1. C<sub>10</sub>H<sub>4</sub>Br<sub>2</sub>N<sub>4</sub>S<sub>4</sub> [No. 14], P = 4 GPa: DFT (LDA) calculated minimum direct energy gap 1.199 eV
2. Au2LiSb [P4/mmm]: WC density of states within about 0.2 eV of the Fermi energy 0.377 states/eV per atom, Fermi-surface average of v<sub>F</sub> 7.212 10⁵ m/s